{"formula": "Ce3LiRb4Se8", "sg": "R-3m, #166", "xc": "r2SCAN+rVV10", "centre of gravity of the occupied Se 4p states with respect to the Fermi energy [eV]": -1.94}
{"formula": "BiY4Te3", "sg": "Cmmm, #65", "xc": "r2SCAN+rVV10", "centre of gravity of the occupied Te 5s states with respect to the Fermi energy [eV]": -12.98, "Te 5p electron count per atom (filled states)": 4.5, "centre of gravity of the occupied Te 5p states with respect to the Fermi energy [eV]": -4.69}
{"formula": "CuGe3P4", "sg": "Pmn2_1, #31", "xc": "r²SCAN", "centre of gravity of the occupied P 3p states with respect to the Fermi energy [eV]": -4.79}
{"formula": "La6As2SeS3", "sg": "C2/m, #12", "xc": "r2SCAN+rVV10", "centre of gravity of the occupied As 4p states with respect to the Fermi energy [eV]": -2.62, "Se 4p electron count per atom (filled states)": 4.5, "centre of gravity of the occupied Se 4p states with respect to the Fermi energy [eV]": -4.28, "S 3p electron count per atom (filled states)": 4.5, "centre of gravity of the occupied S 3p states with respect to the Fermi energy [eV]": -4.60}
{"formula": "Nb4CuC2S4", "sg": "P3m1, #156", "xc": "r2SCAN+rVV10", "centre of gravity of the occupied S 3p states with respect to the Fermi energy [eV]": -4.01}
{"formula": "Mo2Sc4C3S3", "sg": "C2/c, #15", "xc": "r²SCAN", "centre of gravity of the occupied S 3p states with respect to the Fermi energy [eV]": -4.73}
{"formula": "AgTe2Se4", "sg": "P-1, #2", "xc": "r2SCAN+rVV10", "centre of gravity of the occupied Se 4p states with respect to the Fermi energy [eV]": -3.07}
{"formula": "Bi2In4Ba3", "sg": "C2/m, #12", "xc": "r2SCAN+rVV10", "centre of gravity of the occupied Bi 6s states with respect to the Fermi energy [eV]": -10.79, "Bi 6p electron count per atom (filled states)": 4.1, "centre of gravity of the occupied Bi 6p states with respect to the Fermi energy [eV]": -2.15}
{"formula": "Ni2GeS3", "sg": "Cc", "xc": "r²SCAN", "centre of gravity of the occupied S 3p states with respect to the Fermi energy [eV]": -5.17}
{"formula": "La8GeAs3Se4", "sg": "R-3m, #166", "xc": "r2SCAN+rVV10", "centre of gravity of the occupied Ge 4p states with respect to the Fermi energy [eV]": -1.39, "As 4s electron count per atom (filled states)": 1.5, "centre of gravity of the occupied As 4s states with respect to the Fermi energy [eV]": -10.51, "As 4p electron count per atom (filled states)": 3.8, "centre of gravity of the occupied As 4p states with respect to the Fermi energy [eV]": -2.52, "Se 4p electron count per atom (filled states)": 4.5}
{"formula": "PtSbS4", "sg": "C2/m, #12", "xc": "r2SCAN+rVV10", "centre of gravity of the occupied S 3p states with respect to the Fermi energy [eV]": -4.14}
{"formula": "La4SbAsSe2", "sg": "P2/m, #10", "xc": "r2SCAN+rVV10", "centre of gravity of the occupied Sb 5p states with respect to the Fermi energy [eV]": -2.38, "As 4s electron count per atom (filled states)": 1.5, "centre of gravity of the occupied As 4s states with respect to the Fermi energy [eV]": -10.55, "As 4p electron count per atom (filled states)": 3.8, "centre of gravity of the occupied As 4p states with respect to the Fermi energy [eV]": -2.56, "Se 4p electron count per atom (filled states)": 4.5}
{"formula": "CuYKSe3", "sg": "P2_1/m, #11", "xc": "r2SCAN+rVV10", "centre of gravity of the occupied Se 4p states with respect to the Fermi energy [eV]": -1.98}
{"formula": "PuCu3Rb4Cl12", "sg": "Fmmm, #69", "xc": "r2SCAN+U+rVV10", "centre of gravity of the occupied Pu 5f states with respect to the Fermi energy [eV]": -1.87, "Cl 3p electron count per atom (filled states)": 5.5, "centre of gravity of the occupied Cl 3p states with respect to the Fermi energy [eV]": -3.14}
{"formula": "ScTeSe", "sg": "Cmcm, #63", "xc": "r2SCAN+rVV10", "centre of gravity of the occupied Se 4p states with respect to the Fermi energy [eV]": -3.64}
{"formula": "RhSbTe4", "sg": "P2/m, #10", "xc": "r2SCAN+rVV10", "centre of gravity of the occupied Te 5s states with respect to the Fermi energy [eV]": -11.57, "Te 5p electron count per atom (filled states)": 4.1, "centre of gravity of the occupied Te 5p states with respect to the Fermi energy [eV]": -3.29}